Mn4Pd15Au (P4/mmm) by DFT (r2SCAN) -> total DOS at the Fermi energy calculated with SOC 0.85 per eV per atom
Al1 Hf2 V1 (P4/mmm, #123) by DFT (r2SCAN) -> total DOS at the Fermi energy calculated with SOC 0.49 per eV per atom, cohesive energy with SOC 5.31 eV per atom
Am1 La1 O4 (R-3m, #166) by DFT (r2SCAN) -> total DOS at the Fermi energy calculated with SOC 0.37 per eV per atom
Sr2MnPt3As4 (P-4m2) by DFT (r2SCAN) -> total DOS at the Fermi energy calculated with SOC 0.30 per eV per atom
Au6 Pd1 Ti2 (C2/m, #12) by DFT (r2SCAN) -> total DOS at the Fermi energy calculated with SOC 0.55 per eV per atom
Au1 Hf1 Zn4 (P6/mmm, #191) by DFT (r2SCAN) -> total DOS at the Fermi energy calculated with SOC 0.35 per eV per atom
HfNiP2 (P4/nmm) by DFT (r2SCAN) -> total DOS at the Fermi energy calculated with SOC 0.30 per eV per atom, cohesive energy with SOC 5.27 eV per atom
Sr2Pt5Ag5 (Pmmm) by DFT (r2SCAN) -> total DOS at the Fermi energy calculated with SOC 0.34 per eV per atom